{"compound": "orthorhombic PtSbTe", "space_group": "Pmn2₁, No. 31", "method": "PBEsol", "calculated VBM–CBM gap [eV]": 0.00}
{"compound": "hexagonal MoN", "space_group": "P6̄2m, No. 189", "method": "r2SCAN", "mass per unit volume [g/cm³]": 8.464, "avg. NN distance rNN [angstrom]": 2.029, "a [angstrom]": 5.132, "c-axis lattice parameter [angstrom]": 2.837, "avg. 1NN shell distance (Mo site) [angstrom]": 2.103, "experimental value": "MoN (phase not stated): density 9180 kg/m³"}
{"compound": "monoclinic Li₂ZnGeS₂Se₂", "space_group": "C2, No. 5", "method": "DD-PBE0", "calculated VBM–CBM gap [eV]": 3.06}
{"compound": "Lu2NbPO8", "space_group": "P-42m", "method": "r2SCAN", "average electronic part of the relative permittivity": 4.124, "n∞ (orientational average)": 2.031, "birefringence (ne − no)": 0.093}